Simulation summary

1. interface of fcc Ir(111) with overlying CsCl-type NiAl(110), listed bottom to top, 13:7 surface-cell match, strain ≤ 1.4%, close-packed rows parallel: LAK + Landauer transport (remark: the same calculation in r2SCAN missed its lab check on sharp joins of pure metals; an idealized interface) RA 0.773 fΩ m², average electron reflection coefficient, incident from the bottom Ir 65.2 %, average reflection probability of electrons arriving from the overlying NiAl 36.0 %, Landauer conductance per unit area 0.6541 ×10¹⁵ S/m²
2. bcc-W(110)/fcc-Cu(111) interface at an interfacial N coverage of 7 atoms nm⁻², bottom-to-top order, 14:18 surface-cell match, maximum strain 1.3%, 6° twist between close-packed rows of successive crystals: LAK + Landauer transport (remark: the same calculation in r2SCAN missed its lab check on sharp joins of pure metals; an idealized interface; a lower structure may exist) RA 1.83 fΩ m², average electron reflection coefficient, incident from the bottom W 52.2 %, mean electron reflection probability for incidence from the upper Cu 70.1 %, Landauer conductance per unit area 0.3343 ×10¹⁵ S/m²
3. fcc-Cu(111)/hcp-Ru(0001) heterointerface, lowest-energy arrangement of 3 small cells, stack read upward, surface cells matched 13:12, imposed strain up to 1.4%, close-packed-row misorientation 16°, two-plane interfacial mixing by random swaps of ~25% of those planes' atoms: r2SCAN + Landauer transport (remark: this method missed its lab check on sharp joins of pure metals; the mixing is imposed, and needn't be stable) RA 0.808 fΩ m², average electron reflection coefficient, incident from the bottom Cu 41.8 %, mean electron reflection probability for incidence from the upper Ru 62.6 %, Landauer conductance per unit area 0.6463 ×10¹⁵ S/m²
4. the a fault with a vector of about [0.44 -0.38 0.5], which began as the Ni-rich antiphase boundary on (2 1 0) with displacement vector 1/2[1 -1 1] in CsCl-type NiAl: LAK + Landauer transport (remark: the same calculation in r2SCAN missed its lab check on pure metals' clean boundaries; it slid to another displacement vector as it relaxed) RA 0.398 fΩ m², average probability of electron reflection 28.7 %, Landauer conductance per unit area 0.7220 ×10¹⁵ S/m²
5. hcp Ru(0001) / one sheet of 2H-MoS2 / hcp Ru(0001) junction, bottom-up order, 4:3:4 commensurate surface cells, strain magnitude ≤ 1%, twist of 30° then 30° between successive close-packed rows, sheet zigzag rows taken as its close-packed rows: PBEsol + Landauer transport (remark: the same calculation in r2SCAN missed its lab check on sharp joins of pure metals; an idealized interface) RA 1.88 fΩ m², average probability of electron reflection 75.9 %, Landauer conductance per unit area 0.4038 ×10¹⁵ S/m²
6. asymmetric 78.6° tilt grain boundary about [110], (0 0 1)/(-7 7 2) in bcc Mo: r2SCAN + Landauer transport (remark: this method missed its lab check) RA 0.937 fΩ m², mean electron reflectance with the (0 0 1) grain as the incident side 54.0 %, mean electron reflectance with the (-7 7 2) grain as the incident side 52.2 %, Landauer conductance per unit area 0.5668 ×10¹⁵ S/m²
7. symmetric Σ13(510) grain boundary in FCC Al with tilt axis [001]: LAK + Landauer transport (remark: the same calculation in r2SCAN missed its lab check) RA 0.307 fΩ m², average probability of electron reflection 30.5 %, Landauer conductance per unit area 0.9938 ×10¹⁵ S/m²
8. fcc Cu(111) junction with an B areal density of 3 × 10¹⁸ m⁻² between the two Cu leads, written bottom/top, close-packed rows ∥, the two leads aligned with each other: LAK + Landauer transport (remark: the same calculation in r2SCAN missed its lab check on sharp joins of pure metals; an idealized interface) RA 0.207 fΩ m², average probability of electron reflection 18.8 %, Landauer conductance per unit area 0.9080 ×10¹⁵ S/m²
9. asymmetric 40.5° grain boundary (5 -14 3)/(-5 -13 6) (Σ23) in bcc Ta: r2SCAN + Landauer transport (remark: this method missed its lab check) RA 0.876 fΩ m², mean electron reflectance with the (5 -14 3) grain as the incident side 60.5 %, mean electron reflectance with the (-5 -13 6) grain as the incident side 60.2 %, Landauer conductance per unit area 0.6893 ×10¹⁵ S/m²
10. bcc-Mo(110)/fcc-Cu(111) interface at an interfacial C coverage of 7.8 atoms nm⁻², bottom-to-top order, 11:14 surface-cell match, maximum strain 1.7%, 4° twist between close-packed rows of successive crystals: PBEsol + Landauer transport (remark: the same calculation in r2SCAN missed its lab check on sharp joins of pure metals; an idealized interface; a lower structure may exist) RA 1.16 fΩ m², average electron reflection coefficient, incident from the bottom Mo 58.7 %, mean electron reflection probability for incidence from the upper Cu 55.7 %, Landauer conductance per unit area 0.4936 ×10¹⁵ S/m²
11. Σ3 CSL asymmetric tilt boundary in bcc Nb (GB planes (774) and (558), rotation axis [1-10]): LAK + Landauer transport (remark: the same calculation in r2SCAN missed its lab check; may depend on the cell's size) RA 0.731 fΩ m², mean electron reflectance with the (774) grain as the incident side 57.4 %, mean electron reflectance with the (558) grain as the incident side 57.5 %, Landauer conductance per unit area 0.7862 ×10¹⁵ S/m²
12. W-terminated WC-type WC(0001) / fcc Rh(111) junction, bottom-to-top order, 13:16 surface-cell match, maximum strain 1.2%, 14° twist between close-packed rows of successive crystals: PBEsol + Landauer transport (remark: the same calculation in r2SCAN missed its lab check on sharp joins of pure metals; an idealized interface; a lower structure may exist) RA 4.59 fΩ m², mode-averaged reflection probability of electrons injected from the bottom WC electrode 37.9 %, mean electron reflection probability for incidence from the upper Rh 93.6 %, Landauer conductance per unit area 0.1432 ×10¹⁵ S/m²
13. bcc W(110) / L12 Al3Sc(111) junction, listed bottom to top, 12:3 surface-cell match, strain ≤ 2.6%, close-packed rows parallel: PBEsol + Landauer transport (remark: the same calculation in r2SCAN missed its lab check on sharp joins of pure metals; an idealized interface) RA 2.27 fΩ m², average electron reflection coefficient, incident from the bottom W 69.4 %, average reflection probability of electrons arriving from the overlying Al3Sc 51.8 %, Landauer conductance per unit area 0.2675 ×10¹⁵ S/m²
14. fcc Ir(001) junction with an Cl areal density of 6.8 × 10¹⁸ m⁻² between the two Ir leads, layers listed bottom to top, close-packed directions aligned: PBEsol + spin-orbit coupling + Landauer transport (remark: the same calculation in r2SCAN missed its lab check on sharp joins of pure metals; an idealized interface; a lower structure may exist) RA 1.27 fΩ m², average probability of electron reflection 71.0 %, Landauer conductance per unit area 0.5612 ×10¹⁵ S/m²
15. BCC W(110) to CsCl-type RuAl(110) contact, bottom-to-top order, 11:6 surface-cell match, maximum strain 0.9%, 9° twist between close-packed rows of successive crystals: PBEsol + Landauer transport (remark: the same calculation in r2SCAN missed its lab check on sharp joins of pure metals; an idealized interface) RA 1.44 fΩ m², average electron reflection coefficient, incident from the bottom W 52.9 %, average reflection probability of electrons arriving from the overlying RuAl 68.9 %, Landauer conductance per unit area 0.4235 ×10¹⁵ S/m²
16. asymmetric [111] tilt grain boundary in fcc Rh with misorientation angle 49.1° and boundary planes (0 1 -1)/(-4 5 -1): r2SCAN + Landauer transport (remark: this method missed its lab check; a form of nearly equal energy has another resistance) RA 0.410 fΩ m², mean electron reflectance with the (0 1 -1) grain as the incident side 48.4 %, mean electron reflectance with the (-4 5 -1) grain as the incident side 49.1 %, Landauer conductance per unit area 1.189 ×10¹⁵ S/m²
17. melt-quenched W2C interlayer about 10 Å thick between bcc W(110) electrodes, ground state among 3 small samples only, first-named layer at the bottom, close-packed rows parallel across the stack: r2SCAN + Landauer transport (remark: this method missed its lab check on sharp joins of pure metals; a learned potential made the glass; the film has reacted with the leads) RA 3.07 fΩ m², average probability of electron reflection 71.1 %, Landauer conductance per unit area 0.2315 ×10¹⁵ S/m²
18. melt-quenched TaN interlayer about 20 Å thick between bcc Mo(110) electrodes, ground state among 3 small samples only, first-named layer at the bottom, close-packed rows parallel across the stack: PBEsol + Landauer transport (remark: the same calculation in r2SCAN missed its lab check on sharp joins of pure metals; a learned potential made the glass) RA 7.84 fΩ m², average probability of electron reflection 90.4 %, Landauer conductance per unit area 0.1153 ×10¹⁵ S/m²
19. Σ5(210) symmetric tilt grain boundary with tilt axis [001] in fcc silver: LAK + Landauer transport (remark: the same calculation in r2SCAN missed its lab check) RA 0.180 fΩ m², average probability of electron reflection 13.8 %, Landauer conductance per unit area 0.7677 ×10¹⁵ S/m²
20. bcc W(110) / D022 Al3Nb(112) junction, listed bottom to top, 12:3 surface-cell match, strain ≤ 1%, close-packed rows parallel: LAK + Landauer transport (remark: the same calculation in r2SCAN missed its lab check on sharp joins of pure metals; an idealized interface; sensitive to the cell, as the crystal has few channels) RA 13.4 fΩ m², average electron reflection coefficient, incident from the bottom W 92.8 %, average reflection probability of electrons arriving from the overlying Al3Nb 46.0 %, Landauer conductance per unit area 0.05179 ×10¹⁵ S/m²
21. Σ21 (4-21)[11-2] symmetric tilt grain boundary in rock-salt TaC: PBEsol + Landauer transport (remark: the same calculation in r2SCAN missed its lab check on pure metals' clean boundaries) RA 1.77 fΩ m², average probability of electron reflection 65.6 %, Landauer conductance per unit area 0.3702 ×10¹⁵ S/m²
22. Σ57 (445)[1-10] symmetric tilt grain boundary in CsCl-type RhAl: LAK + Landauer transport (remark: the same calculation in r2SCAN missed its lab check on pure metals' clean boundaries; a lower structure may exist; may not be converged) RA 3.22 fΩ m², average probability of electron reflection 56.7 %, Landauer conductance per unit area 0.1759 ×10¹⁵ S/m²
23. ~5 Å melt-quenched TiN barrier between hcp Ru(0001) contacts, ground state among 3 small samples only, first-named layer at the bottom, close-packed rows parallel across the stack: LAK + Landauer transport (remark: the same calculation in r2SCAN missed its lab check on sharp joins of pure metals; a learned potential made the glass; the film has reacted with the leads) RA 2.51 fΩ m², average probability of electron reflection 81.0 %, Landauer conductance per unit area 0.3225 ×10¹⁵ S/m²
24. the asymmetric 61.9° grain boundary (1 -5 5)/(-7 -1 1) (Σ17) in fcc Au: LAK + Landauer transport (remark: the same calculation in r2SCAN missed its lab check) RA 0.184 fΩ m², mean electron reflectance with the (1 -5 5) grain as the incident side 15.0 %, mean electron reflectance with the (-7 -1 1) grain as the incident side 13.0 %, Landauer conductance per unit area 0.7611 ×10¹⁵ S/m²